PtAu (R-3m), (10-10) facet, 5.7 Å film | DFT (PBE) (remark: doubtful: it includes the strain energy of another functional's geometry) | surface formation energy: 1.24 J m-2
ordered NiGe0.5Si0.5 (P21/m), (010) facet, 3.4 Å film | PET-OMat-S (machine-learned potential) | surface formation energy: 1.29 J m-2
W2MoGe2Si4 (Fmm2), (100) facet, 4.6 Å film | DFT (r2SCAN) | surface formation energy: 2.02 J m-2
In2GaPAs2 (Cm), (010) facet, 8.3 Å film | RPBE (remark: doubtful: it includes the strain energy of another functional's geometry) | surface formation energy: 0.39 J m-2
PdNiGaAs (Pmn21), (100) facet, 5.2 Å film | MACE-MPA-0 (machine-learned potential) | surface formation energy: 1.00 J m-2
Ni3Fe (I4/mmm), (100) facet, 3.5 Å film | DFT (PBE) | surface formation energy: 2.25 J m-2
CoNiSi4 (P4/mmm), (101) facet, 12.3 Å film | DFT (PBE) (remark: doubtful: it includes the strain energy of another functional's geometry) | surface formation energy: 1.34 J m-2
D022 TiAl3, (100) facet, 5.7 Å film | PET-OMat-S (machine-learned potential) | surface formation energy: 1.70 J m-2
In3P2As (P3m1), (11-20) facet, 8.5 Å film | PET-OMAD-S (machine-learned potential) | surface formation energy: 0.62 J m-2
2H-GaAs, (11-20) facet, 6.1 Å film | DFT (PBE) | surface formation energy: 0.52 J m-2; vs observed: GaAs (F-43m): surface energy = 0.76 J/m² (single crystal, (110) face, double cantilever beam)
NbW (Cmmm), (010) surface, 4.6 Å film | DFT (PBE) | surface formation energy: 2.65 J m-2
CoNiCu (Imm2), (100) surface, 6.1 Å film | DFT (PBEsol) | surface formation energy: 2.48 J m-2
ordered Mg0.5Zn0.5O (P3m1), (11-20) facet, 8.2 Å film | rigid-ion Morse (force field) | surface formation energy: 1.27 J m-2
La2O2Se (P-3m1), (11-20) facet, 8.1 Å film | SevenNet-0+D3(BJ) (machine-learned potential) | surface formation energy: 0.99 J m-2
InBP2 (R3m), (11-20) facet, 5.4 Å film | DFT-LDA (remark: doubtful: it includes the strain energy of another functional's geometry) | surface formation energy: 0.30 J m-2
TiAl4 (R-3m), (11-20) facet, 5.9 Å film | EAM (force field) | surface formation energy: 0.99 J m-2
GaAlAs2 (Pmc21), (010) surface, 13.8 Å film | DFT (PBEsol) | surface formation energy: 0.71 J m-2
CaAgAs (P63/mmc), (11-20) facet, 6.6 Å film | PBE+D3(BJ) (remark: doubtful: it includes the strain energy of another functional's geometry) | surface formation energy: 1.24 J m-2
In2GaAsSb2 (P3m1), (11-20) facet, 4.4 Å film | PET-OMat-S (machine-learned potential) | surface formation energy: 0.33 J m-2
B2 CoFe (Pm-3m), (110) facet, 10.0 Å film | MEAM (force field) | surface formation energy: 2.48 J m-2
Ti4CN3 (P4/mmm), (110) facet, 6.3 Å film | PET-OMat-S (machine-learned potential) | surface formation energy: 1.21 J m-2
Si2CGe (P3m1), (11-20) facet, 6.8 Å film | PET-OMat-S (machine-learned potential) | surface formation energy: 0.36 J m-2
L10 IrV, (110) facet, 5.8 Å film | vdW-DF-cx (remark: doubtful: it includes the strain energy of another functional's geometry) | surface formation energy: 3.70 J m-2
B20 PdAl, (001) facet, 7.4 Å film | DFT (PBEsol) (remark: doubtful: it includes the strain energy of another functional's geometry) | surface formation energy: 1.61 J m-2
CdHgTe2 (P3m1), (11-20) surface, 4.6 Å film | PBE+D3 | surface formation energy: 0.25 J m-2
FeB-type YNi, (001) facet, 5.4 Å film | PET-OMat-S (machine-learned potential) | surface formation energy: 1.10 J m-2
PdAs2 (Pa-3), (001) surface, 9.0 Å film | optB88-vdW (remark: doubtful: it includes the strain energy of another functional's geometry) | surface formation energy: 1.00 J m-2
Al2Si2O7 (C2/c), (001) surface, 4.4 Å film | optB88-vdW (remark: doubtful: it includes the strain energy of another functional's geometry) | surface formation energy: 1.63 J m-2
TiO2(B) (C2/m), (001) facet, 19.0 Å film | LAK (remark: doubtful: it includes the strain energy of another functional's geometry) | surface formation energy: 0.65 J m-2; vs observed: TiO2 (rutile, P42/mnm): mean surface energy = 2.2 J/m² (anhydrous surface)
ZrS2 (P21/c), (001) facet, 9.3 Å film | PET-MAD-S 1.6+D3(BJ) (machine-learned potential) | surface formation energy: 1.09 J m-2
collapsed tetragonal CaFe2As2, (101) facet, 3.7 Å film | DFT (PBE) (remark: doubtful: it includes the strain energy of another functional's geometry) | surface formation energy: 1.37 J m-2
PbSnS2 (Pmc21), (110) facet, 11.9 Å film | MACE-MPA-0 (machine-learned potential) | surface formation energy: 0.15 J m-2